Simulation summary

1. amorphous In-Ga-Zn oxide (In:Ga:Zn = 3:2:1), O atom (bonded to 3 In; 3.70 Å from the defect) at an O vacancy (charge 0; the missing O was bonded to 1 In, 2 Ga and 1 Zn; nearest metals Ga at 1.8 Å, In at 1.8 Å, Zn at 2.5 Å, Ga at 2.5 Å and Ga at 3.5 Å): LAK on r²SCAN geometries (remark: such values missed their lab check; a learned potential made the glass) ¹⁷O QCC (C_Q) -4.12 MHz
2. tetragonal zirconium trialuminide (ZrAl3) [I4/mmm, tetragonal], DO₂₃, (001) plane sheared in [110], with full relaxation of the other stresses: r2SCAN ΔV/V0 at shear strain γ = 1.4% 0.0 %, ΔV/V0 at shear strain γ = 3.5% 0.1 %, ΔV/V0 at shear strain γ = 7% 0.5 %, ΔV/V0 at shear strain γ = 10.5% 1.0 %, ΔV/V0 at shear strain γ = 14% 1.7 %, ΔV/V0 at shear strain γ = 17.5% 2.7 %
3. amorphous indium gallium oxide with an atomic In:Ga ratio of 1:5, O atom (bonded to 3 In and 1 Ga; 3.18 Å from the defect) at an O vacancy holding two H (charge +2; as one H on metal and a hydroxyl; the missing O was bonded to 3 Ga; nearest metals Ga at 1.9 Å, Ga at 2.2 Å, Ga at 2.3 Å, In at 3.5 Å and Ga at 3.7 Å): r2SCAN (remark: such values missed their lab check; a learned potential made the glass) ¹⁷O QCC (C_Q) -2.32 MHz, η (EFG) 0.54
4. cubic La2O3 [Ia-3], Pd on La's site, on the 8a site with 6 O neighbours at a mean 2.45 Å: DD-RSH-CAM (remark: less sure for a partly filled d or f shell; r2SCAN misplaces the host's 4f levels; the host's gap may be too wide) transition level (−/+) above Ev 2.41 eV, transition level (−/+) below Ec 3.81 eV, double acceptor level (2−/−) above Ev 3.55 eV, double acceptor level (2−/−) below Ec 2.66 eV, triple acceptor level (3−/2−) above Ev 4.31 eV, triple acceptor level (3−/2−) below Ec 1.91 eV
5. β-Si3N4(0001) with 6.0 NH2 and 6.0 NH per nm², etch step (*N)2(*NH)Si(NH2) + HF(g) + MeOH(g) → (*N)2(*NH)SiF + CH3OH(g) + NH3(g) (HF replacing NH2, with MeOH as the proton's relay), 1.50 nm² cell: RPBE//r²SCAN+rVV10 (remark: not checked against measurements; a proton is already shared or passed in the adsorbed state; other bonds change too) E_ads of both molecules together before reaction (negative if bound) -0.71 eV
6. ZrO2:Lu (Pca2₁, 6.25% cation-site substitution, 1.56% of O sites vacant for charge balance), film constrained in plane to the (001) net of the polar phase, biaxially strained by +2%, own lowest-energy orientation, alloy modeled by one Zr30Lu2O63 SQS: LDA (remark: not checked against measurements) energy relative to the polar o-phase (Pca2_1) film -12.7 meV per formula unit
7. O on N's site with added H near the interface of Al2O3 on GaN(0001), 4.1 Å from the Al2O3/Ga-face GaN(0001) interface (interface 1), on the GaN side: r2SCAN (remark: one site in one model; the passivant doesn't stay bonded at the defect; its depth differs with its charge; not checked against measurements) ΔE_rxn for passivation at EF = (EC + EV)/2 of GaN (molecular H2 reservoir, negative = exothermic) 0.60 eV
8. Ag diffusion along the Σ17 (410)[001] symmetric tilt grain boundary in fcc Cu: RPBE (remark: the same calculation in r2SCAN missed its lab check) energy of Ag in the substitutional position above its ground-state configuration there 0.00 eV, energy of the Ag_Cu–V_Cu pair relative to the most stable Ag state there 0.38 eV, Ag interstitial(cy) energy relative to the Ag ground-state configuration there 0.30 eV
9. reaction Mo(cyclo[CCHCHCHCH])(Cp)* → Mo(Cp)* + cyclo[CCHCHCHCH]* on Mo/Si-terminated tetragonal MoSi2(110): optB88-vdW//rev-vdW-DF2 (remark: this method puts whole depositions too far uphill; an adsorbate's ring lies on the surface, and has nearly left its metal) reaction energy with each species adsorbed separately 0.21 eV
10. monoclinic zirconium(IV) oxide, Y(Zr)-Nb(Zr) associate, charge -1, spin 1/2, about C1 symmetry, nucleus: O with 3 Zr at 2.12 to 2.29 Å and 1 Nb at 2.20 Å, 2.2 Å from the atom with the most spin: HSE06 isotropic ¹⁷O HFCC 0.54 MHz, anisotropic ¹⁷O hyperfine coupling constant b (A∥ = a + 2b) -3.30 MHz, N↑ − N↓ in the atom's Voronoi cell 0.029 electrons, Np↑ − Np↓ in the atom's PAW sphere 0.006 electrons
11. HfO2 [Pca21], Ti on Hf's site next to interstitial H, charge -2, spin 1/2, about C1 symmetry, nucleus: Ti with 7 O at 2.08 to 2.47 Å, part of the defect and with the most spin: DD-PBE0 on HSE06 geometries (remark: transition-metal guests' couplings missed their lab check; the electron may be partly the host's own; the orbital term is left out, and may be large) A_dip(⁴⁷Ti) (A∥ = A_iso + 2A_dip) 16.6 MHz
12. tetragonal titanium trialuminide (TiAl3) [I4/mmm, tetragonal], He trapped at a vacancy of Ti, 12-fold Al-coordinated He, E_f(V_Ti) included, relative to He(g) and removed Ti in its elemental phase: RPBE on rescaled r²SCAN geometries (remark: not checked against measurements) solution energy without ZPE correction 3.40 eV, energy of solution corrected for zero-point vibrations using r2SCAN frequencies 3.48 eV
13. Ge(100)-(2×1), with one H on each dimer atom, etch step Br2(g) → Br (held as an anion, near the surface but with no covalent bond to it) + Br (on a further Ge and a further Ge), with the surface's Ge-Ge parted (the first reaction of Br2 near the Ge-Ge back bond of (*Ge)2GeBr2; once the site has reacted with 1 HBr), 1.28 nm² cell: RPBE//r²SCAN+rVV10 (remark: not checked against measurements) binding energy of the reactant to the surface (negative if bound) 0.10 eV, reaction energy ΔEr (product relative to isolated reactants) 0.42 eV
14. H-terminated Si(100)-(2×1) (one H per dimer atom), Mn atom (in C5H5Mn; bonded to 5 C, and to Si of the surface) of the adsorbed product of the step Si-H* + MnCp2 → Si-Mn(C5H5)* + CpH, adsorbed at a surface density of 0.85 × 10¹⁴ per cm²: r²SCAN on r²SCAN+rVV10 geometries (remark: the product may have lower forms) net Bader charge of the manganese atom in the ground state 0.96 e, Mn atomic spin moment (ground state) 4.14 μB
15. amorphous mixed oxide of indium, gallium and zinc in the atomic proportions 5:1:6, O atom (bonded to 1 In and 3 Zn; 3.95 Å from the defect) at an O vacancy with one H 2.1 Å away (charge -1; as H on metal; the missing O was bonded to 2 In and 2 Zn; the metals nearest to the vacant site are In at 1.4 Å, Zn at 2.2 Å, Zn at 2.6 Å, Zn at 2.7 Å and In at 2.7 Å): HSE06 on r²SCAN geometries (remark: such values missed their lab check; a learned potential made the glass; the structure isn't a minimum in HSE06; it may ionize in a larger cell; metals trap two of the electrons, and in HSE06 such forms are almost never as stable as charge +1) ¹⁷O QCC (C_Q) 2.77 MHz
16. tetragonal zirconium(IV) silicate (ZrSiO4) [I41/amd, tetragonal], Co(i), growth conditions chosen to minimise the dopant's formation energy, Co chemical potential 0 eV referenced to the element: r²SCAN with HSE06 band edges (remark: a lower state may be missing; not checked against measurements) defect formation energy at the valence band maximum (q = +2) -3.44 eV, defect formation energy at the valence band maximum (q = +1) -0.65 eV, defect formation energy at the valence band maximum (q = 0) 4.55 eV, defect formation energy at the valence band maximum (q = -1) 10.01 eV, defect formation energy at the valence band maximum (q = -2) 16.16 eV, defect formation energy at the valence band maximum (q = -3) 22.27 eV
17. surface reaction CH3OH(ads) → CH3O(ads) + H(ads) on Cp-covered Ru(0001) (1.3 Cp nm⁻²), 1.59 nm² surface supercell: RPBE//rev-vdW-DF2 (remark: the clean surface's cell may differ in width) change in transition-state energy from the clean surface, with both energies relative to the gas -0.01 eV
18. amorphous form of Ga2O3, Ga atom (bonded to 5 O; 3.53 Å from the defect) at an O vacancy with one H 3.0 Å away (charge -1; as H on metal; the missing O was bonded to 3 Ga; the metals nearest to the vacant site are Ga at 1.0 Å, Ga at 1.8 Å, Ga at 2.5 Å, Ga at 3.0 Å and Ga at 3.2 Å): r2SCAN (remark: such values missed their lab check; a learned potential made the glass; metals trap two of the electrons; includes a lasting rearrangement of the glass) C_Q(⁷¹Ga) 19.8 MHz, η (EFG) 0.06
19. the reaction Al(C2H5)* → Al* + C2H5* on Al-terminated Ni2Al3(10-11): harmonic transition-state theory on RPBE//rev-vdW-DF2 (remark: the barrier may be too low, as DFT didn't follow the whole path) log10(kf/s⁻¹) at 200 °C 2.7, log10(kf/s⁻¹) at 300 °C 4.5, log10(kf/s⁻¹) at 400 °C 5.7, log10 of the reverse rate coefficient in s⁻¹ per surface site at 300 °C, for unit coverages of the reacting species 3.7
20. gaseous SiH(NMe2)2, name: bis(dimethylamido)hydridosilicon: binary-encounter-Bethe (BEB) theory on Hartree-Fock orbitals with an ωB97M-V threshold (remark: this method missed its lab check) maximum of the total ionization cross section σ_ion(E) for electron collisions 19.0 Å²
21. NF3 adsorbed on a free monolayer of WSe2, coverage 0.66 per nm², intact: HSE06-D3//r²SCAN+rVV10 (remark: not checked against measurements) E_slab+ads − E_slab − E_ads,free -0.17 eV
22. amorphous gallium zinc oxide with an atomic Ga:Zn ratio of 1:2, Ga atom (neighbours O at 1.83, 1.86, 1.88 and 1.89 Å; nearest metal Ga at 2.71 Å; 2.32 Å from the defect) at an O vacancy holding one H (charge 0; as H on metal; the missing O was bonded to 3 Ga; nearest metals Ga at 1.7 Å, Ga at 1.9 Å, Ga at 2.3 Å, Zn at 3.4 Å and Zn at 3.7 Å): r2SCAN (remark: a learned potential made the glass; it may ionize in a larger cell; this form is never the stable one in HSE06) spin-up minus spin-down s-electron count in the atomic PAW sphere 0.006 electrons, np↑ − np↓ within the atomic PAW sphere 0.004 electrons, nd↑ − nd↓ in the atom's PAW sphere 0.003 electrons
23. the reaction AlCl* + H* → Al* + HCl* on Al/Cu-terminated θ-CuAl2(101): r²SCAN+rVV10//rev-vdW-DF2 (remark: this method puts whole depositions too far uphill) reaction energy with each species adsorbed separately 1.74 eV
24. S in place of one Co atom 2.1 Å below the Al/Co-terminated CoAl(110) surface, S relaxes off the site: RPBE on rescaled rev-vdW-DF2 geometries (remark: the same calculation in rev-vdW-DF2 missed its lab check on pure metals; metastable, as a structure with a displaced host atom lies lower) substitutional incorporation energy of S from H2S gas, with H2 released and the displaced Co placed in ferromagnetic solid Co 1.99 eV, segregation energy relative to the equivalent site 4.1 Å below the surface (negative if this site is favored) -1.15 eV